Simulation summary

Crystal & Symmetry & System & Functional & Remark & γ_surf [J/m²] \\
\hline
Ni3S2 & R32 & (0001) surface, 9.3 Å film & DFT (PBE) & doubtful: it includes the strain energy of another functional's geometry & 1.2 \\
B2 IrAl & - & (110)-oriented surface, film thickness 8.5 Å & DFT (PBE) & doubtful: it includes the strain energy of another functional's geometry & 2.0 \\
Co2HfSi2 & I4/mmm & (100) surface, 5.5 Å film & DFT (PBEsol) & - & 2.9 \\
ZrGa2-type TiAl2 & - & (010)-oriented surface, film thickness 18.2 Å & MEAM (force field) & - & 1.9 \\